First-principles data

Cu self-diffusion along the Σ9 (111)/(-1-15)[1-10] asymmetric tilt grain boundary in fcc Cu; RPBE (remark: the same calculation in r2SCAN missed its lab check); activation energy for Cu vacancy migration along [1-10]: 0.25 eV; activation energy for Cu vacancy migration along [11-2]: 0.60 eV; Cu SIA migration energy along [1-10]: 0.18 eV